Calculated properties

We ran DFT-r2SCAN on GdMn2Ge2 in I4/mmm and found that its interband ε2 (3 eV) is 14 and its interband ε2 (5 eV) is 8.9.